RhSbSe (No. 198) / HSE06 / bulk modulus in HSE06 130 GPa / shear modulus in HSE06 80 GPa / Young's modulus in HSE06 200 GPa
GdZrNi2As2 (No. 194) / r2SCAN / volume 17.2 Å³/atom
Ba3B2N4 (barium nitridoborate) (No. 19) / HSE06 / calculated least direct gap 3.74 eV
CsCu2VSe4 (Ama2) / r2SCAN / density 4.83 g/cm³ / energy above competing phases -24 meV/atom / cohesive energy 3.77 eV/atom
Bi2(SeO3)3 (bismuth selenite) (No. 14) / HSE06 / formation energy -0.94 eV/atom; vs experimental value: Bi2(SeO3)3 (phase not stated): formation enthalpy -1401.8 kJ/mol (298.15 K, solution calorimetry)
BaCaBi3 (Pnna) / PBEsol, harmonic / lowest optical phonon at Γ (negative if imaginary) by PBEsol 20 cm⁻¹ / highest phonon at Γ without the LO shift by PBEsol 179 cm⁻¹ / lowest phonon among the waves that double the cell (negative if imaginary) by PBEsol 17 cm⁻¹ / most imaginary phonon (negative, or 0 if there is none) by PBEsol 0 cm⁻¹ / top of the phonon spectrum by PBEsol 179 cm⁻¹ / mean phonon frequency by PBEsol 79 cm⁻¹
Ca3Os4Ge4 (I-43m), (100) surface / r2SCAN / surface energy 1.68 J/m2
BaCd(SeO3)2 (No. 62) / r2SCAN / net magnetic moment 0.00 μB/atom
Pr2Pt6Ga (No. 12) / r2SCAN / density 14.85 g/cm³ / energy above competing phases -1 meV/atom / states at Fermi level 0.42 per eV per atom
La2Pt6Al (No. 166) / r2SCAN / bulk modulus 164 GPa
Cu2ZnSiTe2S2 (No. 42) / r²SCAN+rVV10 / volume 21.7 Å³/atom
Na2HfSe3 (No. 12) / the study of doping limits (r²SCAN+rVV10, against HSE06's band edges) / p-type doping limit above the valence-band top -0.01 eV / n-type doping limit below the conduction-band bottom -0.22 eV
Ga2GeI8 (No. 12) / G0W0 with spin-orbit coupling / calculated band gap 3.13 eV
tetragonal barium molybdate / r2SCAN / elongation of the equilibrium shape 1 / flatness of the equilibrium shape 1.18 / share of the equilibrium shape on its main form of face 46 % / mean surface energy of the equilibrium shape 0.50 J/m² / formation energy of a 5 nm particle -2.693 eV per atom / sphericity of the equilibrium shape 0.93
Li2Ni3Si3O10 (No. 15) / r²SCAN+U / density 3.92 g/cm³ / energy above competing phases 32 meV/atom
Er2GaS (Cmcm) / r2SCAN / bulk modulus 90 GPa